{"compound": "M-phase (P21/c) Hf0.5Zr0.5O2 (-101) film with 8 layers of metal ions and vacuum on both sides", "system": "cations ordered in alternating Hf and Zr planes, 1 H2O per surface, in-plane cell area 35 Å²", "method": "r2SCAN on r2SCAN+rVV10 geometries", "remark": "not checked against measurements", "energy relative to the bulk monoclinic (P21/c) phase and free H2O at 0 K [meV per cation]": 192.9}
{"compound": "bare GaN(10-10)", "system": "Si atom (in ClH2Si; bonded to 2 H and Cl, and to N of the surface) of reacted SiH2Cl2 (split into ClH2Si (on Ga and N) and Cl (on Ga)), coverage 1.01 per nm²", "method": "r2SCAN ΔSCF on r2SCAN+rVV10 geometries", "remark": "not checked against measurements; other products may be lower", "core-level Si 2p3/2 binding-energy shift (relative to Si bonded to 2 H and 2 Cl in gaseous SiH2Cl2) [eV]": -2.05, "initial-state part of the Si 2p3/2 shift (relative to Si bonded to 2 H and 2 Cl in gaseous SiH2Cl2) [eV]": -0.39, "final-state (screening) part of the Si 2p3/2 shift (relative to Si bonded to 2 H and 2 Cl in gaseous SiH2Cl2) [eV]": -1.66}
{"compound": "non-crystalline In–Ga–Zn oxide with [In]:[Ga]:[Zn] = 3:1:2", "system": "In atom (bonded to 6 O; 3.45 Å from the defect) at an O vacancy (charge +2; the missing O was bonded to 1 In, 1 Ga and 2 Zn; nearest metals Zn at 2.3 Å, In at 2.7 Å, Zn at 2.7 Å, Ga at 2.9 Å and Ga at 3.3 Å)", "method": "LAK on r2SCAN geometries", "remark": "such values missed their lab check, which had only other elements; a learned potential made the glass", "quadrupole coupling C_Q of ¹¹⁵In [MHz]": -220}
{"compound": "quartz (silicon(IV) oxide)", "space_group": "P3221", "system": "Ag at the Si position, charge -2, spin 1/2, about C2 symmetry, nucleus: Si with 4 O at 1.55 to 1.66 Å, 3.34 Å from the atom with the most spin, mean of 2 alike", "method": "PBEsol on HSE06 geometries", "remark": "the isotropic part lacks core polarization", "isotropic ²⁹Si hyperfine coupling a [MHz]": -4.80, "axial ²⁹Si hyperfine coupling b (A∥ = a + 2b) [MHz]": -1.27}
{"compound": "Al3Nb (niobium trialuminide)", "space_group": "I4/mmm", "system": "W at the Al position, Al 2b site, D0_22 structure", "method": "RPBE", "remark": "not checked against measurements; it's magnetic in only some functionals", "formation energy relative to that of W's most stable site (extreme Al-rich limit, where a native defect costs no energy) [eV]": 3.71, "formation energy relative to that of W's most stable site (extreme Nb-rich limit, where a native defect costs no energy) [eV]": 0.00, "formation energy relative to that of W's most stable site (chemical potentials midway between their two extremes) [eV]": 1.81}
{"compound": "fluorinated α-Al2O3(0001), with 15.3 F per nm²", "system": "ligand transfer F* + SiCl4 → Cl* + SiFCl3, which hands Cl to a top Al atom (originally bonded to 3 O and 3 F), 1.37 nm² cell", "method": "r2SCAN+rVV10", "remark": "not checked against measurements; a surface atom is also pulled from its site", "reaction energy (from the separated reactants to the adsorbed products, before desorption) [eV]": 1.86}
{"compound": "SiHF2 adsorbed on Ni/Si-terminated NiSi(010) (axes b < a < c)", "method": "rev-vdW-DF2", "net Bader charge on the adsorbate [e]": -0.19, "work function change on adsorption (one adsorbate per 1.16 nm²) [eV]": 0.34, "highest harmonic wavenumber of the adsorbate [cm-1]": 1563}
{"compound": "otherwise H-covered In0.25Ga0.75N(0001)", "system": "reaction Mg(C5H5)2(g) + NH2* → NH(MgC5H5)* + C5H6(g) (exchange with a surface group; the two bonds swap partners) at a surface Ga atom, H on three top atoms in four, a neighbouring Ga bears H, 1.11 nm² cell", "method": "r2SCAN+rVV10", "remark": "not checked against measurements; one random arrangement of the alloy", "reaction energy (from the separated reactants to the separated products) [eV]": 0.11, "reaction energy (from the separated reactants to the adsorbed products, before desorption) [eV]": -0.85, "desorption energy of the gaseous product [eV]": 0.96}
{"compound": "the gas-phase dissociation Si(NMe2)2(OiPr) → Si(NMe2)2 + OiPr", "method": "r2SCAN-D4//ωB97X-D3(BJ)", "remark": "not checked against measurements", "bond dissociation energy at 0 K [eV]": 3.04}
{"compound": "gas-phase reaction GaH3 + NH3 → GaH2(NH2) + H2", "method": "transition-state theory on ωB97M(2)//PBE0-D3(BJ)", "remark": "not checked against measurements; the barrier from the reactants' complex may be much higher", "log10 of the rate per molecule in s⁻¹ under 100 Pa of the co-reactant (200 °C)": -4.2, "log10 of the rate per molecule in s⁻¹ under 100 Pa of the co-reactant (300 °C)": -2.8, "log10 of the rate per molecule in s⁻¹ under 100 Pa of the co-reactant (400 °C)": -1.9}
{"compound": "bilayer α-In2Se3 (tetrahedral sides facing each other) sliding from AcBbA BcCaB to AcBbA CaAbC stacking", "system": "-1% equibiaxial strain, bottom-up stacking notation, uppercase anions", "method": "optB86b-vdW", "remark": "not checked against measurements; a layer's own planes slip at some shifts, so it may keep its form only by symmetry; sensitive to the choice of valence shells", "interlayer binding energy [meV/Å²]": 18.85, "peak interlayer shear stress [MPa]": 305}
{"compound": "underdense amorphous InGaZnO4 of density 5.53 g/cm³", "system": "O atom (bonded to 2 In and 1 Ga; 3.70 Å from the defect) at an O vacancy (charge 0; the missing O was bonded to 2 In and 1 Ga; nearest metals In at 1.9 Å, In at 2.0 Å, Ga at 2.9 Å, Zn at 3.9 Å and Zn at 4.0 Å)", "method": "LAK on r2SCAN geometries", "remark": "such values missed their lab check; a learned potential made the glass", "quadrupole coupling C_Q of ¹⁷O [MHz]": 4.71}
{"compound": "the gas-phase silylation SiBr4 + SiH4 → SiH3SiBr3 + HBr", "method": "CCSD(T)//ωB97X-D3(BJ)", "remark": "not checked against measurements", "reaction enthalpy at 298 K [kJ/mol]": 73.0}
{"compound": "amorphous Al2O3 on amorphous InGaZnO4", "system": "O atom (bonded to 3 Al at 1.74 to 1.90 Å; 2.5 Å from the defect's centre; 5.1 Å into the amorphous Al2O3 from the interface) at an O vacancy (charge 0; 5.1 Å into the amorphous Al2O3 from the interface) in a stack", "method": "PBEsol ΔSCF on HSE06 geometries", "remark": "atoms' shifts narrowly missed their lab check; one small model of the interface; the band offset between the layers probably has the wrong sign", "core-level O 1s binding-energy shift (relative to the mean line inside the amorphous InGaZnO4 without the defect) [eV]": -0.01, "initial-state part of the O 1s shift (relative to the mean line inside the amorphous InGaZnO4 without the defect) [eV]": -1.12, "final-state (screening) part of the O 1s shift (relative to the mean line inside the amorphous InGaZnO4 without the defect) [eV]": 1.11}
{"compound": "Pd3Te2", "space_group": "Cmcm", "system": "r2SCAN structure, axes a < c < b", "method": "PBEsol + Boltzmann transport with a constant mean free path", "remark": "the same calculation in r2SCAN missed its lab check; so anisotropic that a polycrystal's value can lie far from the mean", "apparent carrier density from the size of the mean Hall coefficient at 295 K [×10²² cm⁻³]": 4.09, "Hall mobility at 295 K per nm of mean free path [cm²/(V s)]": 1.18}
{"compound": "Cu on S's site in free-standing monolayer 2H-WS2", "method": "hybrid DFT (HSE06)", "remark": "such sites, shapes and spins missed their lab check", "net spin moment (charge +1) [μB]": 0.0, "distance from the Cu atom to its nearest neighbour, W (charge +1) [Å]": 2.66, "Bader charge of the Cu atom (charge +1) [e]": 0.16, "net spin moment (charge 0) [μB]": 1, "distance from the Cu atom to its nearest neighbour, W (charge 0) [Å]": 2.63, "Bader charge of the Cu atom (charge 0) [e]": 0.13}
{"compound": "gaseous TeMe(NMe2)", "method": "PBE0-D3(BJ)", "dipole moment [D]": 1.53, "HOMO energy [eV]": -5.84, "calculated HOMO-LUMO gap [eV]": 5.13, "zero-point energy [kJ/mol]": 310.4, "standard entropy at 298 K [J/(mol K)]": 370, "harmonic wavenumber of the strongest infrared band [cm-1]": 2964}
{"compound": "the gas-phase dissociative ionization e⁻ + Co(CO)2 → Co(CO)⁺ + CO + 2 e⁻", "method": "ωB97M-V//ωB97X-D3(BJ)", "remark": "not checked against measurements; unsure, as CCSD(T) disagrees", "thermochemical threshold energy at 0 K [eV]": 8.21}
{"compound": "one Ti atom on substrate-free monolayer 1H-WSe2 with one vacant W site", "method": "r2SCAN+rVV10", "remark": "not checked against measurements; the atom falls into the opening, which then holds it; leaving the opening costs more", "barrier to pass through the sheet from where it lands (from above) [eV]": 0.00, "barrier to pass through the sheet from where it lands (from below) [eV]": 0.00}
{"compound": "reaction Ti(Cp)* → Ti* + (Cp)* on Al-terminated Al3Ti(110)", "method": "harmonic transition-state theory on RPBE//rev-vdW-DF2", "log10 of the forward rate constant in s⁻¹ (200 °C)": -13.6, "log10 of the forward rate constant in s⁻¹ (300 °C)": -9.0, "log10 of the forward rate constant in s⁻¹ (400 °C)": -5.7, "log10 of the backward rate constant in s⁻¹ (300 °C, per site at unit coverages)": 9.0}
{"compound": "gas-phase dissociative electron attachment e⁻ + TaF4(OSiMe3) → TaF3(OSiMe3) + F⁻", "method": "PBE0-D3(BJ)//ωB97X-D3(BJ)", "remark": "not checked against measurements", "thermochemical threshold energy at 0 K [eV]": 2.78}
{"compound": "C-decorated (10-11)[1-210] symmetric tilt grain boundary in hcp Ru", "system": "boundary loaded with 1.52 solute atoms per nm²", "method": "DFT (r2SCAN)", "remark": "this method missed its lab check", "segregation energy from its most stable site in bulk Ru (negative if bound) (most stable site) [eV]": -0.45}
{"compound": "Br-doped β-Ga2O3 (C2/m, 2.78% of O sites substituted, 1.6×10²¹ cm⁻³)", "system": "periodic array of neutral dopants, site beside 3 Ga (1 of them tetrahedral), at the undoped r2SCAN lattice, no spin-orbit coupling", "method": "TASK on r2SCAN geometries", "remark": "not checked against measurements", "calculated band gap of the undoped host [eV]": 4.058}
{"compound": "Y on Ru's site in amorphous Ru50Ta50", "system": "mean over sites", "method": "DFT (r2SCAN)", "remark": "not checked against measurements; a learned potential made the glass; only 2 sites gave a value; sites were chosen for an easy hop of the host's atom", "binding energy to a neighbouring Ru vacancy (positive if they attract) [eV]": 1.02}
{"compound": "rutile-type TiO2 with 2 substitutional In on the Ti sublattice and 1 vacancy on the O sublattice per 8-formula-unit cell", "system": "lowest-energy ordering found, stress-free Imm2 structure, ideal rutile setting with a ≤ b", "method": "r2SCAN+rVV10", "remark": "not checked against measurements; undoped rutile TiO2 comes out much too soft; includes local shifts around the defects", "mean polar displacement of Ti along a [Å]": 0.067, "mean polar displacement of Ti along b [Å]": 0.067, "mean polar displacement of Ti along c [Å]": 0.000, "ionic polarization from formal charges [μC/cm²]": 10.2}
{"compound": "F-doped anatase TiO2 with 4 F substituting for O and 1 titanium vacancy per 8 formula units", "system": "space group P2, fully optimized lattice, most stable atomic arrangement found, axes referred to ideal anatase with a ≤ b", "method": "DFT-LDA", "remark": "the same calculation in r2SCAN+rVV10 missed its lab check", "soft-mode frequency along a [cm-1]": 81, "soft-mode frequency along b [cm-1]": 81, "soft-mode frequency along c [cm-1]": 368, "soft-mode share of the ionic permittivity along a": 0.09, "soft-mode share of the ionic permittivity along b": 0.09, "soft-mode share of the ionic permittivity along c": 0.38}
{"compound": "elementary step CH3CH* + * → CH3* + CH* on Mo(111)", "method": "rev-vdW-DF2", "C-C distance in the transition state (breaking bond) [Å]": 2.00, "magnitude of the transition state's imaginary frequency (rigid slab) [cm-1]": 433, "net Bader charge on the adsorbate in the transition state [e]": -0.99, "zero-point correction to the forward barrier [eV]": -0.07}
{"compound": "interfacial C at coincident Cu(001)/TiN(001)", "system": "one solute per 0.83 nm² of interface, lattice-matched at 13:9 surface cells with a 33.7° twist, mismatch strain of 1.5% and 1.5% taken up by TiN", "method": "DFT (r2SCAN)", "remark": "not checked against measurements; an idealized interface, with no sites tried inside the TiN", "free-surface segregation energy from an interstitial site in bulk Cu (negative if bound) (solute on the Cu fracture surface) [eV]": -1.16}
{"compound": "CCHCHC on O/Ir(211) at an O precoverage of 5.5 atoms/nm²", "system": "cell cross-section 1.09 nm^2", "method": "rev-vdW-DF2", "shortest bond from adsorbate C to surface Ir [Å]": 1.92, "longest C-C bond length within the adsorbate [Å]": 1.44, "C-H bond length within the adsorbate [Å]": 1.09}
{"compound": "IrSi (iridium monosilicide)", "space_group": "Pnma", "system": "(102) surface, outer planes as cut: Si/Ir/Si/Si at depths of 0.0/0.3/0.4/0.7 Å, axes: 5.6 × 3.3 × 6.3 Å", "method": "RPBE//rev-vdW-DF2", "remark": "not checked against measurements", "surface energy (at mid-range chemical potentials) [J/m²]": 1.98}
{"compound": "Cu2O(100) with a bridging OH density of 5.6 nm⁻², as a model of the native oxide on Cu", "system": "reaction OH* + H2 → H* + H2O, simulation cell cross-section 1.43 nm²", "method": "optB88-vdW//r2SCAN+rVV10", "remark": "not checked against measurements; the gaseous product is hardly bound there", "reaction energy (from the separated reactants to the adsorbed products) [eV]": 0.64}
{"compound": "a-HfO2 slab with 6.7 surface OH per nm²", "system": "reaction MoO2Cl2 → MoO2Cl* + Cl* at a full inhibitor layer of 3-hexyne (bound by hexyne + H* → C6H11*; 2.5 per nm²), 1.19 nm² slab cell, gas phase at 10 Pa", "method": "transition-state theory on HSE06-D3(BJ)//r2SCAN+rVV10", "remark": "not checked against measurements; from a constrained structure, not a true saddle; one patch of a glass that a learned potential made; the true top may be higher; with estimated vibrations", "log10 of the rate constant of the reaction from the adsorbed state in s⁻¹ (400 °C)": 11.4}